Computed values

[r²SCAN] Li11Nb12O36 (P1): modulus of rigidity (G) = 66 GPa, Young's modulus of elasticity = 164 GPa
[r²SCANh] Mg7HgZn16S24 (Pm): theoretical SOC-corrected band gap = 3.45 eV, crystal density = 3.65 g/cc, energy relative to competing phases = 17 meV atom⁻¹
[HSEsol] Mg3HgZn12Te16 (I-4m2): theoretical bandgap energy = 2.10 eV
[r²SCAN] Sc4AsS2 (Cmcm): volume per atom = 19.2 Å3/atom
[DD-r²SCANH] RbErTe2 (R-3m) (remark: 4f levels left out): energy by which the lowest direct gap exceeds the band gap with the DD-r2SCANH functional = 0.97 eV
[the study of doping limits (r²SCAN+rVV10, against HSE06's band edges)] Cu2HgGeTeSe3 (Cm): E_CBM − E_pin for n-type doping = -0.05 eV, p-type doping limit above the VBM = -0.06 eV, lower of the n-type and p-type doping limits = -0.06 eV
[r²SCAN+rVV10] BaSn2S3 (P2_1/m): formation energy from the elements = -1.20 eV/atom
[r²SCAN] Ti3GaC (Cmcm), Sc as a dilute alloying solute: solution enthalpy ΔH_sol of scandium = -0.01 eV, enthalpy of solution of Sc at saturation = 0.42 eV, change in crystal volume on incorporating a single scandium impurity = 4.9 Å³
[r²SCAN] LaCuAl3 (I4mm): crystal density = 4.80 g/cc, energy relative to competing phases = -31 meV atom⁻¹, cohesive energy of the solid = 4.23 eV/atom, DOS at E_F = 0.27 per eV per atom
[r²SCANh] Cu16InAl15Se16S16 (C2): volume per atom = 20.1 Å3/atom
[r²SCAN] La2Pd5Cu5 (Pmmm), (112)-oriented surface: E_surf = 1.47 J/m²
[r²SCAN+rVV10] (XeF2)(IF5) (I4/m): total magnetic moment per atom = 0.00 μB/atom
[r²SCAN] LaMg2Cu9 (P6_3/mmc), (0001)-oriented surface: E_surf = 1.42 J/m²
[r²SCAN+rVV10] Mg2InSbN4 (Pc), (230)-oriented surface (remark: may be polar): E_surf = 1.74 J/m²
[r²SCAN] Sc4Te5 (C2/m): volume per atom = 27.9 Å3/atom
[GGA-PBEsol] Ba2Pd9Sb3 (C2/c), N in an interstitial position: interstitial nitrogen binding energy = -1.54 eV, effective volume of one added nitrogen atom = 2.8 Å³, net spin moment change of the simulation cell after inserting one nitrogen atom = 0.00 μB
[r²SCAN] ThPt2Al2 (P4/nmm), (103) surface: E_surf = 1.49 J/m²
[r²SCAN] V4GaC3 (P63/mmc), dilute N solute: E_sol(N_C) = -1.36 eV, E_sol(N_C) at the solubility limit = 0.19 eV, ΔV per N-for-C substitution = 0.0 Å³
[r²SCAN] Re2C (Pbcn): formation energy from the elements = 0.31 eV/atom
[HSEsol] Ca8HfTi7Te8O48 (P312): total magnetic moment per atom = 0.00 μB/atom
[r²SCAN+rVV10] CaAg2Te2 (Pnma), (012) surface (remark: perhaps lowered by a distortion): E_surf = 0.48 J/m²
[HSE] Cd2TeS (Cm): theoretical bandgap energy = 1.42 eV
[r²SCAN] HoTa3O9 (P2_1/m), gap: HSE06, wavelength: 589, thickness: 500 (remark: 4f levels left out): theoretical E_P at the smallest direct gap = 1.23 eV
[r²SCAN] Pd12Cu6Ga (R-3): volume per atom = 13.9 Å3/atom
[r²SCAN] Ta5Al3C (P63/mcm), interstitial Fe (remark: with one C atom pushed out of its site): effective volume of one added iron atom = 15.3 Å³
[r²SCAN, of the electrons alone, at long wavelengths] BiGaO3 (Pcca): Δn = 0.123, index of refraction = 2.187
[the study of adsorption in HSE06 (starting from r²SCAN's structures)] AgZn2InTe4 (I-42m), (102)-oriented surface: E_ads of CO (HSE06) = -0.17 eV
[the study of a defect (r²SCAN, along one configuration coordinate)] wurtzite ZnO (P63mc), Ag on Zn's site: full width at half-maximum (FWHM) of the defect-related PL band at room temperature = 0.51 eV, HR factor of the defect = 11.5
[RPBE] Pd2SnSb (P-6m2), (10-10)-oriented surface (remark: on the Sn side of (10−10), with the saddle 0.07 eV below the gas): dissociative adsorption barrier of gas-phase O2 (RPBE) = 0.00 eV
[r²SCAN] LaAl4 (I4/mmm), (110)-oriented surface: E_surf = 0.86 J/m²
[revTPSS] Ba4AlSi3 (Pmm2): volume per atom = 32.6 Å3/atom
[r²SCAN+rVV10] Gd3TlO (Pm-3m): modulus of rigidity (G) = 49 GPa, Young's modulus of elasticity = 123 GPa